At the BEEF-vdW level, neutral V_{Ce} in CeNaSe2 in R-3m, #166 (supercell of 28 atoms) shows a total spin magnetic moment of the cell of 2.999 Bohr magnetons and a maximum local spin moment of 0.563 Bohr magnetons. At the HLE16 level, neutral V_{Zn} (site 2 of 2) in Zn2MgO3 in P-3m1, #164 (supercell of 48 atoms) shows a total spin magnetic moment of the cell of 1.993 Bohr magnetons and a maximum local spin moment of 0.258 Bohr magnetons. At the r²SCAN+D3(BJ) level, neutral V_{I} (site 2 of 2) in AuRb4I2Cl in P2/m, #10 (supercell of 32 atoms) shows a total spin magnetic moment of the cell of 1 Bohr magnetons and a maximum local spin moment of 0.021 Bohr magnetons. According to r2SCAN, neutral V_{K} in InKH in R-3m, #166 (supercell of 24 atoms) (remark: doubtful: the moment doesn't fit the electron count, so bands are partly filled on this k-mesh) has a total spin magnetic moment of the cell of 0.556 Bohr magnetons and a maximum local spin moment of 0.045 Bohr magnetons.